Simulation summary

## Cu2Ga2SeSTe2 [C2]
HISS results
cell volume per atom: 23.6 Å³ per atom

## SrMg2Ag3 [P6/mmm]
WC results
remark: doubtful: it includes the strain energy of another functional's geometry
enthalpy of formation: -0.22 eV/atom

## tetragonal CdAg2I4 [I-42m]
r²SCAN results
minimum optical phonon frequency ω_min at the Γ point (imaginary modes negative): 29.85 cm-1

## Ag2La2Mg2SiGe3 [C2]
HISS+SOC results
calculated electronic band gap: 0.00 eV

## Sc6Mg2O [Fm-3m]
HSE06 results
bulk modulus K: 65 GPa

## ordered In0.75Al0.25As [P3m1]
HSE06 results
minimum optical phonon frequency ω_min at the Γ point (imaginary modes negative): 39.26 cm-1

## AcRbS2 [P63/mmc]
PBEsol results
conduction-band effective mass: 0.63 m0

## WVNbTi [F-43m]
r²SCAN results
room-temperature resistivity: 31.1 micro-ohm cm

## Pd3Ba2 [Immm], constrained to the Sr2Pd3 lattice
r²SCAN results
calculated electronic band gap: 0.00 eV

## ordered Hf0.75Ti0.25Sn2 [P422]
PBEsol results
bulk modulus K: 41 GPa

## SnCdPb2S4 [R-3m]
BEEF-vdW results
enthalpy of formation: -0.57 eV/atom

## K3H2F [Immm], at a pressure of 4.5 GPa
SG4 results
minimum optical phonon frequency ω_min at the Γ point (imaginary modes negative): 109.3 cm-1
direction-averaged optical dielectric constant: 2.616
static refractive index n(0) averaged over directions: 1.617